First-principles data

r²SCAN run on tetragonal Cr₂Th₃N₆ (space group I4/mmm), (105) face finished: WF = 3.68 eV
r²SCAN run on Ba3Sc2O7 (space group I4/mmm) finished: bulk modulus = 107 GPa
r²SCAN run on α-LiGaO₂ finished: bulk modulus = 141 GPa
r²SCANh run on monoclinic Al₂VO₅ (space group C2/c) finished: calculated E_gap = 2.42 eV
r²SCAN+U run on ferberite (FeWO4) (space group P2/c) finished: enthalpy of formation = -2.04 eV/atom [experimental value: formation enthalpy = -276 kcal/mol (298 K)]
the relaxation of a second structure type (r²SCAN) run on half-Heusler LiMgP (space group F-43m) finished: DFT energy gap difference (ZrBeSi-type minus starting phase) = -1.45 eV, change in volume ΔV/V_0 upon adopting the ZrBeSi prototype structure = -8.8 %
r²SCAN run on Ti2NbAl5 (space group P4/mbm) finished: ρ_calc = 4.21 g/cc, decomposition energy (negative if stable) = 16 meV/atom, cohesive energy (E_coh) = 4.67 eV/atom, density of states at the Fermi level = 0.43 per eV per atom
HSE06+D3 run on CuIn3As2Te2 (space group P-4m2) finished: cell volume per atom = 28.1 A^3/atom
HSE06 run on CaSnF6 (space group Fm-3m) finished: calculated minimum direct energy gap = 8.14 eV
r²SCAN run on tetragonal DyTi₂Ga₄ (space group I4/mmm), (101) face finished: WF = 4.48 eV
HSE06 run on orthorhombic Bi₂Cu₄O₅ (space group Pnna) finished: calculated minimum direct energy gap = 2.18 eV
HSE06 run on Rb2Na2CeO4 (space group C2/m) finished: calculated E_gap = 3.60 eV
r²SCAN run on tetragonal TiTaAl₆ (space group P4/mmm) finished: ρ_calc = 5.18 g/cc, decomposition energy (negative if stable) = 2 meV/atom, cohesive energy (E_coh) = 4.68 eV/atom, density of states at the Fermi level = 0.25 per eV per atom
HSE06 run on tetragonal SrLa₂Te₄ (space group I-42d) finished: total magnetic moment per atom = 0.00 μ_B/atom
r²SCAN run on orthorhombic NiIn₅ (space group Pmma), (101) face, spin-paired calculation finished: surface energy γ = 0.55 J/m²
r²SCAN+rVV10 run on monoclinic BiAlS₃ (space group P2₁/m) finished: enthalpy of formation = -0.79 eV/atom
r²SCAN+rVV10 run on monoclinic Li₂TeS₃ (space group P2₁/c), (001) face finished: surface energy γ = 0.36 J/m²
r²SCAN run on Ca2Ta5O9 (space group P4/mmm) finished: ρ_calc = 9.28 g/cc, decomposition energy (negative if stable) = 124 meV/atom, cohesive energy (E_coh) = 7.04 eV/atom, density of states at the Fermi level = 0.14 per eV per atom
derived from r²SCAN and from the RPA on formation and cohesion (on r²SCAN's orbitals) run on rhombohedral Ir₂Si₃ (space group R-3c) finished: absolute deviation of the functional's formation energy E_f from the RPA value = 0.103 eV/atom
r²SCAN run on hexagonal Li₅PS (space group P6₃/mmc) finished: enthalpy of formation = -1.08 eV/atom
HSE06 run on tetragonal MgCdZn₂Te₄ (space group I-42m) finished: calculated minimum direct energy gap = 2.18 eV
r²SCAN run on rhombohedral Ca₃FeO₆ (space group R-3) finished: cell volume per atom = 13.2 A^3/atom
r²SCAN run on B2 TaRu (space group Pm-3m) finished: enthalpy of formation = -0.33 eV/atom
r²SCAN+rVV10 run on RaSbO2I (space group Cmcm), (130) surface finished: surface energy γ = 0.40 J/m²